{"formula": "monoclinic Al3BGaN5", "sg": "#8", "xc": "HSE06", "calculated minimum direct band gap [eV]": 4.772}
{"formula": "tetragonal FeGa2Ta2", "sg": "#127", "xc": "rSCAN", "remark": "doubtful: it includes the strain energy of another functional's geometry", "enthalpy of formation [eV/atom]": -0.13}
{"formula": "hexagonal Co3Ge2Nb", "sg": "#194", "xc": "MS2", "net spin moment [Bohr magnetons per atom]": 0.06}
{"formula": "trigonal AgCo2Mg6", "sg": "#164", "xc": "r2SCAN", "net spin moment [Bohr magnetons per atom]": 0.35}
{"formula": "triclinic C3H6N8", "sg": "#2", "case": "biaxial ε∥ = -1%, (001) plane", "xc": "rVV10", "remark": "doubtful", "conduction-band effective mass [m0]": 4.17}
{"formula": "A-gadolinium(III) oxide", "case": "biaxial ε∥ = +1.6%, (11-20) plane", "xc": "PBEsol", "net spin moment [Bohr magnetons per atom]": 2.80}
{"formula": "orthorhombic Ag2GeHgSe2Te2", "sg": "#40", "xc": "LDA", "density of states within about 0.4 eV of the Fermi energy [states/eV per atom]": 0.392}
{"formula": "Fe2BiSbO8", "sg": "Immm", "xc": "r2SCAN", "remark": "doubtful: it includes the strain energy of another functional's geometry", "enthalpy of formation [eV/atom]": -1.29}
{"formula": "UCdO4", "sg": "Cmmm", "xc": "HSE06", "calculated minimum direct band gap [eV]": 3.903}
{"formula": "SiGe5O12", "sg": "Cm", "xc": "r2SCAN", "smallest first-neighbour distance of oxygen [Å]": 1.609, "d_max from O to its first coordination shell [Å]": 1.760}
{"formula": "trigonal CuO6SrTe", "sg": "#163", "case": "biaxial ε∥ = +1.6%, (0001) plane", "xc": "PBEsol", "cell volume per atom [Å³ per atom]": 13.7}
{"formula": "Hf2LiNi3Al2", "sg": "P3m1", "xc": "r2SCAN", "density of states within about 0.2 eV of the Fermi energy [states/eV per atom]": 0.550}